Formula, Symmetry, System, Method, Mean O 1s BE (with core hole) [eV], Range of O 1s core-level binding energies across sites [eV]
alpha-NbO2, I41/a, -, "r2SCAN, with a core hole", 530.17, 0.30
BaSrNb2O6, P4/mmm, element: O, "r2SCAN, with a core hole", 531.04, 0.13
V₃O₆(AsO₄), "P-4m2, no. 115", -, "r2SCAN, with a core hole", 528.68, 0.91
Mg₄Nb₂O₉, "P-3c1, no. 165", -, "r2SCAN, with a core hole", 527.85, 0.36
NbV₃O₁₀, "P-4m2, no. 115", -, "r2SCAN, with a core hole", 528.29, 0.88
CaNb₃O₆, "Immm, no. 71", -, "r2SCAN, with a core hole", 531.00, 0.31
LiSr₃TaO₆, "R-3c, no. 167", element: O, "r2SCAN, with a core hole", 527.66, 0.00